Computed values

* HgCdSe2 (P3m1), at 2 GPa: Stillinger-Weber (force field) (remark: without LO-TO splitting) highest Γ-point phonon frequency 257 1/cm